Within r2SCAN, LiHS (space group Ama2) (+6.75% shear strain between [001] and [010]) is found to have an energy relative to the unstrained cell of 5.345 meV/atom and a shear stress of 1.618 GPa.

MgTb$_{2}$Mn$_{2}$ (space group P4/mbm) was studied in PBE, where its volume equals 23 Å³ per atom.

Within rev-vdW-DF2, NaLaHf$_{2}$O$_{6}$ (space group I$\bar{4}$2m) is found to have an electron effective mass of 1.51 electron masses.

A 2D sheet of ordered VS$_{1.5}$Se$_{0.5}$ was studied in r2SCAN, where its calculated band gap equals 0.5 eV.

Within PBE, orthorhombic ZnGeN$_{2}$ (space group Pna2$_{1}$) (+1.2% equibiaxial strain in (001)) is found to have a longest distance from Zn to its first shell of neighbours of 2.094 Å and a strain normal to the (001) plane of -0.548 %.

In the lab, VNi3 (I4/mmm) shows a = 3.542, c = 7.173 Å (D022). D022 VNi$_{3}$ was studied in PBE, where its lattice constant a equals 3.528 Å, its lattice constant c equals 7.217 Å, its density equals 8.393 g/cm³, its mean distance to the nearest neighbour equals 2.495 Å, its shortest distance from Ni to its first shell of neighbours equals 2.495 Å and its longest distance from Ni to its first shell of neighbours equals 2.523 Å.

CaCdGeSe$_{3}$ (space group P$\bar{6}$) was studied in PBE (remark: without LO-TO splitting), where its highest zone-center phonon equals 173 cm⁻¹.

ordered W$_{0.5}$Mo$_{0.5}$S$_{2}$ (space group P$\bar{6}$m2) was studied in r2SCAN, where its hole mass (harmonic mean over directions) equals 0.649 m_e.

PtPdGeSi (space group P4mm) was studied in PBEsol, where its formation energy equals -0.5 eV per atom.

Within HSE06@PBE, ZrNF (space group F$\bar{4}$3m) (-1% [001] uniaxial strain) is found to have a calculated smallest direct gap of 5.456 eV.

ordered Mg$_{0.4}$Cd$_{0.2}$Zn$_{0.4}$O (space group R3m) was studied in SevenNet-0+D3(BJ) (machine-learned potential), where its formation energy equals -1.9 eV per atom.

LaYO3 (space group P3m1) was studied in PBEsol, where its electron effective mass equals 0.96 electron masses.

ordered W$_{0.5}$Mo$_{0.5}$SeTe (space group P3m1) was studied in LDA+SOC (remark: doubtful: it includes the strain energy of another functional's geometry), where its formation energy equals -0.4 eV per atom.

Within r2SCAN, LaScB2O6 (space group R-3) is found to have a calculated band gap of 5.3 eV.

Within PBE, ordered Sn$_{0.25}$Si$_{0.75}$ (space group P$\bar{4}$m2) is found to have an elastic constant C33 of 117.7 GPa, an elastic constant C44 of 57.46 GPa, a Poisson's ratio (Hill average) of 0.213, a Vickers hardness (empirical estimate) of 7.291 GPa, a longitudinal speed of sound in a polycrystal of 6.141 km/s and a transverse speed of sound in a polycrystal of 3.709 km/s.

Within PBE+D3(BJ), Sb$_{2}$SSeI$_{2}$ (space group Pmn2$_{1}$) is found to have a volume of 30 Å³ per atom.